Calculated properties

1. solid Mg2(C10H18N2P)4 (C10H18N2P has SMILES CC(C)(C)c1n[n-]c(C(C)(C)C)p1), disordered molecular crystal modeled as ordered, space group P21/c, 2 formula units in the primitive cell: rev-vdW-DF2 d_avg(Mg–N) 2.067 Å, minimum intermolecular C–H distance 2.80 Å, minimum intermolecular P–H distance 2.93 Å, closest approach of hydrogen atoms in different molecules 2.26 Å